With HSE06@PBE, we obtain for AlYGaN3 (C2/m) a calculated band gap of 2.87 eV.
With DFT (LDA), we obtain for Mo4IrPt3 (Pmm2) a lattice parameter along the a axis of 2.717 angstrom, a b lattice parameter of 4.422 angstrom and a length of lattice vector c of 9.729 angstrom.
With DFT (LDA), we obtain for TiSiO4 (Cmmm) (remark: doubtful: it includes the strain energy of another functional's geometry) an enthalpy of formation of -3.15 eV per atom.
Calculations on the (010) face of iridarsenite (IrAs2) (P21/c) (9.1 Å thin film) with DFT-PBE (remark: doubtful: it includes the strain energy of another functional's geometry) yield a specific surface energy of 1.42 J m⁻².
With DFT-PBE, we obtain for the (100) face of ZrHfN (Pmn21) (8.2 Å thin film) a specific surface energy of 2.26 J m⁻².
With MACE-MPA-0 (machine-learned potential), we obtain for TaLi4KO5 (P-1) a Hill shear modulus of 40.32 GPa, an E_Hill of 99.37 GPa, a max. Γ phonon freq. (computed cell) of 777.9 cm^-1, a Hill-averaged Poisson ratio of 0.232, a longitudinal wave velocity of the polycrystalline aggregate of 5.175 km/s and an isotropic aggregate VS of 3.057 km/s.
When SiO2 (phase not stated) is measured, the mean surface energy is 0.2577 J/m² (powder, filler surface in air, sum of dispersion and polar components, gravimetric wetting measurement). With DFT-PBE, we obtain for the (010) face of SiO2 (Pna21) (17.8 Å thin film) a specific surface energy of 1.87 J m⁻².
With DFT-HSE06, we obtain for monoclinic CaC2-II a calculated minimum direct band gap of 4.019 eV.
Calculations on MoWO6 (Amm2) with PBE0@PBE yield a calculated band gap of 2.41 eV.
With HSE06@PBE, we obtain for the (11-20) face of Li2GeWO6 (R-3) (7.6 Å thin film) a calculated band gap of 3.73 eV.
With DFT-PBE, we obtain for the (001) surface of rock-salt SrS (Fm-3m) (12.1 Å film) a specific surface energy of 0.38 J m⁻².
With DFT-PBEsol, we obtain for a 2D form of GaInSTe a mean 2D Young's modulus of 58.10 N/m.
With revPBE, we obtain for a sheet of TiMoSe4 an E_vac − EF of 5.48 eV.
In experiments on ZrO2 (phase not stated), the electron affinity is 2.5 eV. Calculations on the (110) face of anatase-type ZrO2 (7.1 Å thin film) with RPBE yield an electron affinity of 2.41 eV.
As measured, Sc (hcp, P63/mmc) has a work function of 3.5 eV. Calculations on the (0001) face of hcp Sc (P63/mmc) (10.2 Å thin film) with DFT-PBE yield an E_vac − EF of 3.60 eV.
Experiment gives TiHfO4 (orthorhombic, Pbcn) an optical gap of 3.42 eV (film, annealed, indirect allowed transition, XPS Hf:Ti 0.38:0.62, optical absorption). Calculations on TiHfO4 (Pmc21) with B3LYP yield a calculated band gap of 4.59 eV.